NaCuI6 (P-1); HSE06; formation energy -0.46 eV/atom
CoRuHf3Si4 (Cm); PBEsol; formation energy -0.81 eV/atom
RhAgCu2 (Pmm2); r2SCAN; formation energy 0.14 eV/atom
ordered SrZr0.5Ti0.5O3 (P2_1/c); PBEsol; formation energy -3.30 eV/atom
Zr2CuAu3 (P4mm); LDA (remark: doubtful: it includes the strain energy of another functional's geometry); formation energy -0.53 eV/atom
Mn2FeSi (P4/mmm); RPA@PBEsol (remark: doubtful: it includes the strain energy of another functional's geometry); formation energy -0.21 eV/atom
CdZrSi2O7 (C2); vdW-DF (remark: doubtful: it includes the strain energy of another functional's geometry); formation energy -2.74 eV/atom
Sc4RuCo2Zn (R-3m); MACE-MPA-0 (machine-learned potential); formation energy -0.41 eV/atom
Ba2YBiO2Te3 (Cm); r2SCAN; formation energy -2.06 eV/atom
TiNi2Al (P4/mmm); PET-OMat-S (machine-learned potential); formation energy -0.52 eV/atom
CdI2-type GeS2; r2SCAN (remark: doubtful: it includes the strain energy of another functional's geometry); formation energy -0.27 eV/atom [observed: GeS2 (phase not stated): formation enthalpy = -125.4 kJ/mol (298 K)]
CaAu3Ni2 (P6/mmm); SevenNet-0 (machine-learned potential); formation energy -0.27 eV/atom